Calculated properties

When non-crystalline SiAlZnOx (Si:Al:Zn = 53:25:22) is calculated with r2SCAN with HSE06's shift (remark: a learned potential made the glass), the computed Tauc gap is 4.92 eV and the refractive index at 633 nm is 1.576.

We ran r2SCAN with HSE06's shift on non-crystalline Ge–Sb–Se–S (40 at.% Ge, 16 at.% Sb, 21 at.% Se and 23 at.% S) (remark: a learned potential made the glass; this method failed a lab check: Tauc gap, between like materials) and found that its computed Tauc gap is 0.709 eV.